{"formula": "Rh", "sg": "Fm-3m", "case": "free-standing 3.04 nm thick (100) film, 16 atomic layers, 300 K, current along [001]", "xc": "RPBE on rescaled r2SCAN geometries", "remark": "not checked against measurements", "ballistic Landauer conductance per width [G₀/nm]": 73.0, "specific ballistic conductance G_b/A [×10¹⁵ S/m²]": 1.84, "per-area ballistic conductance ratio (G/A)/(G/A)_bulk": 0.788, "σ/σ_bulk in the constant relaxation time approximation with τ = τ_bulk": 0.630}
{"formula": "Ir", "sg": "Fm-3m, no. 225", "case": "free-standing 0.67 nm thick (111) film, 3 atomic layers thick, [10-1] transport direction, T = 300 K", "xc": "PBEsol on rescaled r2SCAN geometries", "remark": "not checked against measurements", "Sharvin conductance per width G_Sh/W at a Fermi-level offset of -0.2 eV [G₀/nm]": 18.7, "Sharvin conductance per width G_Sh/W at a Fermi-level offset of -0.1 eV [G₀/nm]": 18.4, "Sharvin conductance per width G_Sh/W at a Fermi-level offset of +0.1 eV [G₀/nm]": 17.9, "Sharvin conductance per width G_Sh/W at a Fermi-level offset of +0.2 eV [G₀/nm]": 17.4}